According to PBEsol on r2SCAN geometries, F on O's site (2.0 Å into the monoclinic ZrO2(010) from the electrode's outer plane; nearest its centre are F at 0.0 Å, Ti at 2.1 Å and Zr at 2.1 Å) in a stack of monoclinic ZrO2(010) slab contacted on both sides by TiN(001), with a surplus of 5.5 O atoms nm⁻² (remark: atoms' shifts narrowly missed their lab check; one small model of the interface) has a change in initial-state N 1s binding energy caused by the defect at one atom 3.5 Å from its centre of 0.08 eV and a change in initial-state Zr 3d binding energy caused by the defect at one atom 3.5 Å from its centre of 0.03 eV.